| Crystal | Space group | Case | Theory | Remark | Result |
|---|---|---|---|---|---|
| LaPt5 | P6/mmm | r2SCAN lattice parameters and atomic positions | LAK + Boltzmann transport with a constant mean free path | not checked against measurements | transverse orbital magnetoresistance Δρ/ρ (averaged over three axes, with field times mean free path at 100 T nm) 3.5 %; transverse orbital magnetoresistance Δρ/ρ (averaged over three axes, with field times mean free path at 1000 T nm) 66 %; longitudinal orbital magnetoresistance Δρ/ρ (averaged over three axes, with field times mean free path at 100 T nm) 1.9 %; longitudinal orbital magnetoresistance Δρ/ρ (averaged over three axes, with field times mean free path at 1000 T nm) 24 % |
| Ru2Si | Pnma | C in an interstitial position (C_{i}) | RPBE | not checked against measurements | formation energy relative to that of C's most stable site (extreme Ru-rich limit, where a native defect costs no energy) 0.00 eV; formation energy relative to that of C's most stable site (extreme Si-rich limit, where a native defect costs no energy) 0.00 eV; formation energy relative to that of C's most stable site (chemical potentials midway between their two extremes) 0.00 eV |
| gas-phase dissociative electron attachment e⁻ + TiF3(NMe2) → TiF3 + NMe2⁻ | - | - | ωB97M-V//ωB97X-D3(BJ) | not checked against measurements | thermochemical threshold energy at 0 K 2.55 eV |
| gaseous SFBr | - | name: bromofluorosulfur | binary-encounter-Bethe (BEB) theory on Hartree-Fock orbitals with an ωB97M-V threshold | not checked against measurements | total electron-impact ionization cross section at 70 eV 7.77 Å²; total electron-impact ionization cross section at 100 eV 7.56 Å²; total electron-impact ionization cross section at 200 eV 6.01 Å²; total electron-impact ionization cross section at 500 eV 3.54 Å²; total electron-impact ionization cross section at 1000 eV 2.15 Å² |
| monoclinic (P21/c) ZrO2 with Gd on 6.25% and Ti on 3.12% of cation sites and compensating vacancies on 1.56% of O sites | - | relaxed lattice parameters and positions (zero stress), one Zr29Gd2TiO63 SQS, no configurational averaging | LDA | not checked against measurements | mean optical permittivity 5.26 |
| non-crystalline Al2O3 carrying 7.2 fluorine atoms per nm² of surface | - | surface Al atom (bonded to F and 2 O, and to F of the adsorbate; 1.0 Å below the adsorbate-free surface's top heavy atom) beside intact adsorbed WF6, adsorbate coverage of 0.90 per nm² | HSE06 ΔSCF on r²SCAN+rVV10 geometries | its lab check passed, but had no case like this; one small patch, and a learned potential made the glass; the surface is metastable, as it has a lower form; its calibration, in a metal, may not carry over; a bond of the surface opens | core-level Al 2p3/2 binding energy (from the vacuum level of the adsorbate-free surface, calibrated to one measured line) 81.32 eV |
| otherwise H-covered Si(111) | - | band of the bend of SiH bonded to three Si (4 modes per cell) at the reacting site before the step SiH2Cl2(g) → SiHCl2* + H* (at two neighbouring top atoms (bare Si and bare Si)), 1.2 nm² cell | r²SCAN+rVV10 | not checked against measurements; this method's intensities are noisy on Si and Ge, and weak ones by twofold or more | infrared intensity (per cell, field normal to the surface) 0.3 km/mol |
| third intermediate in the aqueous cleavage of the Si-N bond of Si(OH)3-NHSiH3 (a cluster model of silicon nitride) by NH3 | - | 3 further explicit waters, etchant at 1 mol/L, associative path; at this point: adduct | ωB97M-V/SMD//B3LYP-D4 | - | Si-N Wiberg bond order (bond to the leaving group) 0.38; intrinsic atomic orbital charge on the central Si 1.80 e; intrinsic atomic orbital charge on the leaving N -0.93 e |
| reaction RhH(CO)4(g) → Rh(s) + 4 CO(g) + 1/2 H2(g) | - | - | RPBE//rev-vdW-DF2 | this method missed its lab check, putting depositions too far uphill | electronic reaction energy 2.20 eV; reaction free energy with each gas at 1 bar (200 °C) -0.20 eV; reaction free energy with each gas at 1 bar (300 °C) -0.65 eV; reaction free energy with each gas at 1 bar (400 °C) -1.10 eV |
| rhenium at the [1-10] tilt Σ3 (112) symmetric coincidence-site-lattice grain boundary in BCC W | - | solute on the W site 1.4 Å away from the interface plane, boundary area of 0.74 nm² per solute atom | r2SCAN | this method missed its lab check | segregation energy from a substitutional site in bulk W (negative if bound) -0.25 eV |
| CH3I adsorbed on Si-terminated NiSi2(111) | - | - | rev-vdW-DF2 | this method missed its lab check on binding energies | harmonic free energy of adsorption at 10 Pa (200 °C) 0.71 eV; harmonic free energy of adsorption at 10 Pa (300 °C) 0.92 eV; harmonic free energy of adsorption at 10 Pa (400 °C) 1.13 eV |
| first transition state in the aqueous cleavage of the Si-O bond of Si(OH)3-OSiH3 (a cluster model of SiO2) by F⁻ with NH4⁺ | - | 3 further explicit waters, etchant at 1 mol/L, its parts already together, associative path; at this point: Si-F forms | B3LYP-D4/C-PCM | - | Si-O distance (bond to the leaving group) 1.669 Å; magnitude of the imaginary frequency 154 cm-1; Si-F distance (forming bond) 2.159 Å; angle between the forming bond and the bond to the leaving group 175 degrees |